DFT results

DFT-PBE run on Ge5Si3 [P3m1], +1.5% biaxial strain in the (0001) plane, other dimensions held finished: ⟨dNN⟩ = 2.441 Å, min. Si–1NN distance = 2.424 Å, maximum distance from Si to its first-shell neighbors = 2.462 Å
PBE+D3(BJ) run on 1T-stannic selenide, uniaxial [11-20] strain of +1.5%, laterally clamped finished: ⟨dNN⟩ = 2.729 Å, min. Se–1NN distance = 2.729 Å, maximum distance from Se to its first-shell neighbors = 2.746 Å